formula  symmetry  theory  result
monoclinic Na3PaGe2S6  #12  r²SCAN  nearest neighbours (Pa–S) 2.65 Å; nearest neighbours (Ge–S) 2.71 Å; nearest neighbours (Na–S) 2.88 Å
orthorhombic K5TiCl8  #65  r²SCAN+U+rVV10  magnetisation 0.025 T
SrNiAl9  P63/mmc  r²SCAN  nearest neighbours (Ni–Al) 2.47 Å; nearest neighbours (Sr–Al) 3.35 Å
orthorhombic Pd2MnSi  #63  r²SCAN  permittivity at 633 nm (ε1) 0.14; permittivity at 633 nm (ε2) 18